Computed values

According to DFT (PBEsol), double perovskite Ba2ScTaO6 has an arithmetic mean of the Voigt and Reuss shear moduli of 100.3 GPa, a polycrystalline Young's modulus (Hill) of 249.8 GPa, an elastic stiffness c11 of 308.1 GPa, an elastic stiffness c12 of 90.38 GPa and an elastic stiffness c44 of 95.06 GPa.
According to PET-MAD-S 1.6 (machine-learned potential), Au2 Y3 Zn1 (#123) has an arithmetic mean of the Voigt and Reuss shear moduli of 31.15 GPa, a polycrystalline Young's modulus (Hill) of 82.24 GPa, an elastic stiffness c11 of 116.4 GPa, an elastic stiffness c12 of 57.90 GPa, an elastic stiffness c13 of 57.30 GPa and an elastic stiffness c33 of 107.6 GPa.
According to PET-OMat-S+D3(BJ) (machine-learned potential), Bi1 Cu1 O2 (#194) has an arithmetic mean of the Voigt and Reuss shear moduli of 19.10 GPa, a polycrystalline Young's modulus (Hill) of 54.08 GPa, an elastic stiffness c11 of 134.7 GPa, an elastic stiffness c12 of 74.14 GPa, an elastic stiffness c13 of 90.63 GPa and an elastic stiffness c33 of 215.5 GPa.
At the DFT (PBEsol) level, chalcopyrite AuInTe2 shows an arithmetic mean of the Voigt and Reuss shear moduli of 15.93 GPa, a polycrystalline Young's modulus (Hill) of 43.23 GPa, an elastic stiffness c11 of 63.02 GPa, an elastic stiffness c12 of 43.98 GPa, an elastic stiffness c13 of 44.16 GPa and an elastic stiffness c33 of 62.60 GPa.